{"formula": "α-cristobalite SiO2(101) slab with single (Q3) silanols at a coverage of 4.9 nm⁻²", "case": "Cl atom (in Cl2H2NSi; bonded to Si; one of 2 alike) of the adsorbed product of the step O-SiCl3* + NH3 → O-SiCl2(NH2)* + HCl (earlier: SiCl4 binds at O-H and loses Cl as HCl), surface coverage 0.61 nm⁻²", "xc": "r²SCAN ΔSCF on r²SCAN+rVV10 geometries", "remark": "its lab check passed, but had no case like this; the product may have lower forms", "chlorine 2p3/2 ionisation energy referred to the adsorbate-free surface's vacuum level after calibration against a single measured line [eV]": 205.85}
{"formula": "(2×2)-O_hcp/Ru(0001) at θ_O = 0.25", "case": "Cl atom (in BCl2; bonded to B, and to Ru of the surface) of reacted BCl3 (split into BCl2 (on O and Ru) and Cl (on Ru)), surface coverage 0.99 nm⁻²", "xc": "r²SCAN ΔSCF on r²SCAN+rVV10 geometries", "remark": "its lab check passed, but had no case like this; other products may be lower", "Fermi-referenced Cl 2p3/2 XPS binding energy calibrated to a single measured peak [eV]": 199.52}
{"formula": "bare Si(100) in the p(2×2) buckled-dimer reconstruction", "case": "Cl atom (bonded to Hf; one of 2 alike) of intact adsorbed HfCl4, surface coverage 0.85 nm⁻²", "xc": "r²SCAN ΔSCF on r²SCAN+rVV10 geometries", "remark": "its lab check passed, but had no case like this; at best metastable, as a reacted form is lower; less sure, as electrons probably drifted into a level that the hole pulls down", "chlorine 2p3/2 ionisation energy referred to the adsorbate-free surface's vacuum level after calibration against a single measured line [eV]": 203.79}
{"formula": "clean AlN(10-10) slab", "case": "Cl atom (bonded to Al of the surface) of reacted BCl3 (split into BCl2 (on Al and N) and Cl (on Al)), surface coverage 1.08 nm⁻²", "xc": "HSE06 ΔSCF on r²SCAN+rVV10 geometries", "remark": "its lab check passed, but had no case like this; other products may be lower", "chlorine 2p3/2 ionisation energy referred to the adsorbate-free surface's vacuum level after calibration against a single measured line [eV]": 202.88}
{"formula": "adsorbate-free (111) surface of CoSi2 with Si/Co/Si as its top three atomic layers", "case": "Cl atom (bonded to Ta, and to Si of the surface; one of 2 alike) of intact adsorbed TaCl5, surface coverage 0.91 nm⁻²", "xc": "r²SCAN ΔSCF on r²SCAN+rVV10 geometries", "remark": "its lab check passed, but had no case like this; at best metastable, as a reacted form is lower", "Fermi-referenced Cl 2p3/2 XPS binding energy calibrated to a single measured peak [eV]": 198.94}
{"formula": "clean (001) face of HfO2 in the monoclinic phase", "case": "Cl atom (bonded to Hf of the surface; accepting an H bond from O) of reacted HCl (split into Cl (on Hf) and H (on O)), surface coverage 0.95 nm⁻²", "xc": "HSE06 ΔSCF on r²SCAN+rVV10 geometries", "remark": "its lab check passed, but had no case like this; the surface is metastable, as it has a lower form; other products may be lower", "chlorine 2p3/2 ionisation energy referred to the adsorbate-free surface's vacuum level after calibration against a single measured line [eV]": 204.45}
{"formula": "bare Mo(110)", "case": "Cl atom (in Cl2Mo; bonded to Mo, and to Mo of the surface) of the adsorbed product of the step MoCl3* → MoCl2* + Cl* (earlier: MoCl5 dissociates at its bond to Cl, then the fragment gives Cl to the face), coverage 0.89 per nm²", "xc": "RPBE ΔSCF on r²SCAN+rVV10 geometries", "remark": "its lab check passed, but had no case like this; the product may have lower forms", "Fermi-referenced Cl 2p3/2 XPS binding energy calibrated to a single measured peak [eV]": 198.88}
{"formula": "β-Si3N4(0001) with 6.0 NH2 and 6.0 NH per nm²", "case": "Cl atom (in BClH2N; bonded to B) of the adsorbed product of the step N-BCl2* + NH3 → N-BCl(NH2)* + HCl (earlier: BCl3 binds at N-H and loses Cl as HCl), coverage 0.67 per nm²", "xc": "r²SCAN ΔSCF on r²SCAN+rVV10 geometries", "remark": "its lab check passed, but had no case like this; the product may have lower forms", "chlorine 2p3/2 ionisation energy referred to the adsorbate-free surface's vacuum level after calibration against a single measured line [eV]": 203.64}
{"formula": "clean NiSi(010) surface (indexed in Pnma with b as the shortest axis)", "case": "Cl atom (bonded to Si, and to Ni of the surface; one of 2 alike) of intact adsorbed SiCl4, surface coverage 0.89 nm⁻²", "xc": "r²SCAN ΔSCF on r²SCAN+rVV10 geometries", "remark": "its lab check passed, but had no case like this; the thin slab distorts; the surface is metastable, as it has a lower form; at best metastable, as a reacted form is lower", "Fermi-referenced Cl 2p3/2 XPS binding energy calibrated to a single measured peak [eV]": 198.44}
{"formula": "clean RuAl(110) slab", "case": "Cl atom (bonded to Al and 2 Ru of the surface; one of 2 alike) of reacted InCl3 (split into ClIn (on Ru) and 2 × Cl (on Al and Ru)), surface coverage 1.00 nm⁻²", "xc": "r²SCAN ΔSCF on r²SCAN+rVV10 geometries", "remark": "its lab check passed, but had no case like this; other products may be lower", "Fermi-referenced Cl 2p3/2 XPS binding energy calibrated to a single measured peak [eV]": 198.81}
{"formula": "clean GaAs(110) slab", "case": "Cl atom (bonded to Hf; one of 2 alike) of intact adsorbed HfCl4, surface coverage 0.74 nm⁻²", "xc": "PBEsol ΔSCF on r²SCAN+rVV10 geometries", "remark": "its lab check passed, but had no case like this", "chlorine 2p3/2 ionisation energy referred to the adsorbate-free surface's vacuum level after calibration against a single measured line [eV]": 203.79}
{"formula": "pristine Ir(111)", "case": "Cl atom (in Cl3Sn; bonded to Sn, and to Ir of the surface; one of 3 alike) of reacted SnCl4 (split into Cl3Sn (on Ir) and Cl (on Ir)), surface coverage 0.98 nm⁻²", "xc": "PBEsol ΔSCF on r²SCAN+rVV10 geometries", "remark": "its lab check passed, but had no case like this; other products may be lower", "Fermi-referenced Cl 2p3/2 XPS binding energy calibrated to a single measured peak [eV]": 197.82}
{"formula": "clean a-InGaZnO4 slab", "case": "Cl atom (bonded to Si) of intact adsorbed SiH2Cl2, surface coverage 0.86 nm⁻²", "xc": "HSE06 ΔSCF on r²SCAN+rVV10 geometries", "remark": "its lab check passed, but had no case like this; one small patch, and a learned potential made the glass; at best metastable, as a reacted form is lower", "chlorine 2p3/2 ionisation energy referred to the adsorbate-free surface's vacuum level after calibration against a single measured line [eV]": 206.78}
{"formula": "gaseous chlorodimethylaluminium dimer ([AlMe2Cl]2)", "case": "Cl atom (bonded to 2 Al; one of 2 alike), free molecule", "xc": "PBEsol ΔSCF on r²SCAN+rVV10 geometries", "remark": "its lab check passed, but lacked some of these elements", "vacuum-referenced Cl 2p3/2 core-level binding energy calibrated against one experimental peak [eV]": 206.03, "Cl 2p3/2 core-level shift with respect to H-bound Cl in gaseous HCl [eV]": -1.36}
{"formula": "clean α-Al2O3(0001) surface", "case": "Cl atom (in Cl2HSi; bonded to Si, and to Al of the surface; one of 2 alike) of reacted SiHCl3 (split into Cl2HSi (on Al and O) and Cl (on Al)), surface coverage 0.73 nm⁻²", "xc": "PBEsol ΔSCF on r²SCAN+rVV10 geometries", "remark": "its lab check passed, but had no case like this; other products may be lower", "chlorine 2p3/2 ionisation energy referred to the adsorbate-free surface's vacuum level after calibration against a single measured line [eV]": 205.86}
{"formula": "hydroxylated β-Ga2O3(010) (5.8 terminal OH/nm², 5.8 bridging OH/nm²)", "case": "Cl atom (in Cl3Hf; bonded to Hf; accepting an H bond from O) of the adsorbed product of the step O-H* + HfCl4 → O-HfCl3* + HCl, surface coverage 0.73 nm⁻²", "xc": "HSE06 ΔSCF on r²SCAN+rVV10 geometries", "remark": "its lab check passed, but had no case like this; the product may have lower forms", "chlorine 2p3/2 ionisation energy referred to the adsorbate-free surface's vacuum level after calibration against a single measured line [eV]": 204.23}